Calculated properties

- amorphous Sc1O1.09N0.27 on GaAs: dielectric-dependent PBE0 (remark: a learned potential made the glass; this method failed its lab check) computed insulator gap 4.259 eV
- amorphous Si0.7Ta0.3O2.15/AlGaAs2 interface: dielectric-dependent PBE0 (remark: a learned potential made the glass; this method failed its lab check) computed insulator gap 8.035 eV
- amorphous Ca0.8Hf0.2O1.2/GaN interface: dielectric-dependent PBE0 (remark: a learned potential made the glass) computed insulator gap 5.224 eV
- amorphous Sc0.7Tm0.3O1.5/4H-SiC interface: dielectric-dependent PBE0 (remark: a learned potential made the glass; 4f levels left out) computed insulator gap 5.897 eV
- amorphous Dy0.8Hf0.2O1.6 on monolayer WSe2: dielectric-dependent PBE0 (remark: a learned potential made the glass; this method failed its lab check; 4f levels left out) computed insulator gap 5.514 eV
- amorphous Ti0.9Sm0.1O1.19N0.51/1L MoS2 interface: dielectric-dependent PBE0 (remark: a learned potential made the glass; this method failed its lab check; 4f levels left out) computed insulator gap 3.243 eV
- amorphous Ca2La2O5/4H-SiC interface: dielectric-dependent PBE0 (remark: a learned potential made the glass) computed insulator gap 5.056 eV
- amorphous Mg0.6Hf0.4O1.4 on monolayer WS2: dielectric-dependent PBE0 (remark: a learned potential made the glass; this method failed its lab check) computed insulator gap 6.211 eV
- amorphous Y0.8Zn0.2O1.4/GaN interface: dielectric-dependent PBE0 (remark: a learned potential made the glass) computed insulator gap 5.327 eV
- amorphous Sc0.8Ca0.2O1.4/In2AsP interface: dielectric-dependent PBE0 (remark: a learned potential made the glass; this method failed its lab check) computed insulator gap 5.871 eV
- amorphous TixZr1−xO2 (x = 0.8)/GaN interface: dielectric-dependent PBE0 (remark: a learned potential made the glass) computed insulator gap 4.779 eV
- amorphous Si0.8Mg0.2O1.8/SiGe interface: dielectric-dependent PBE0 (remark: a learned potential made the glass; this method failed its lab check) computed insulator gap 8.707 eV
- amorphous La0.7Mg0.3O1.35 on 4H-SiC: dielectric-dependent PBE0 (remark: a learned potential made the glass) computed insulator gap 5.189 eV
- amorphous YO0.91N0.39/4H-SiC interface: dielectric-dependent PBE0 (remark: a learned potential made the glass) computed insulator gap 3.441 eV
- amorphous SiO1.45N0.36/Si interface: dielectric-dependent PBE0 (remark: a learned potential made the glass; this method failed its lab check) computed insulator gap 7.399 eV
- amorphous LaScO3 on Si: dielectric-dependent PBE0 (remark: a learned potential made the glass; this method failed its lab check) computed insulator gap 5.457 eV
- amorphous Ti0.6Si0.4O1.45N0.36 on InP: dielectric-dependent PBE0 (remark: a learned potential made the glass; this method failed its lab check) computed insulator gap 4.721 eV
- amorphous Mg0.6Y0.4O1.03N0.11/GaN interface: dielectric-dependent PBE0 (remark: a learned potential made the glass) computed insulator gap 4.271 eV
- amorphous Ca0.8Zr0.2O1.2 on GaN: dielectric-dependent PBE0 (remark: a learned potential made the glass) computed insulator gap 5.333 eV
- amorphous B0.8Hf0.2O1.37N0.15/1L WSe2 interface: dielectric-dependent PBE0 (remark: a learned potential made the glass; this method failed its lab check) computed insulator gap 7.993 eV
- amorphous Ta0.9Sr0.1O2.35/4H-SiC interface: dielectric-dependent PBE0 (remark: a learned potential made the glass) computed insulator gap 5.734 eV
- amorphous HfO2/1L MoTe2 interface: dielectric-dependent PBE0 (remark: a learned potential made the glass; this method failed its lab check) computed insulator gap 6.232 eV
- amorphous In0.8Si0.2O1.6/GaN interface: dielectric-dependent PBE0 (remark: a learned potential made the glass) computed insulator gap 3.498 eV
- amorphous Hf0.8Dy0.2O1.9/4H-SiC interface: dielectric-dependent PBE0 (remark: a learned potential made the glass; 4f levels left out) computed insulator gap 6.203 eV
- amorphous La0.6Ta0.4O1.9/GaAs interface: dielectric-dependent PBE0 (remark: a learned potential made the glass; this method failed its lab check) computed insulator gap 5.873 eV
- amorphous Al0.6B0.4O1.5/SiGe interface: dielectric-dependent PBE0 (remark: a learned potential made the glass; this method failed its lab check) computed insulator gap 8.324 eV
- amorphous Si0.6Sc0.4O1.8/4H-SiC interface: dielectric-dependent PBE0 (remark: a learned potential made the glass) computed insulator gap 7.853 eV
- amorphous Dy0.8Si0.2O1.6/InP interface: dielectric-dependent PBE0 (remark: a learned potential made the glass; this method failed its lab check; 4f levels left out) computed insulator gap 6.121 eV
- amorphous SnxSi1−xO2 (x = 0.6)/4H-SiC interface: dielectric-dependent PBE0 (remark: a learned potential made the glass) computed insulator gap 4.785 eV
- amorphous Ga0.9Hf0.1O1.55/Ge7Sn interface: dielectric-dependent PBE0 (remark: a learned potential made the glass; this method failed its lab check) computed insulator gap 4.871 eV
- amorphous SiO1.45N0.36/GaN interface: dielectric-dependent PBE0 (remark: a learned potential made the glass) computed insulator gap 7.398 eV
- amorphous Ta1O2.14N0.24 on InAlAs2: dielectric-dependent PBE0 (remark: a learned potential made the glass; this method failed its lab check) computed insulator gap 4.782 eV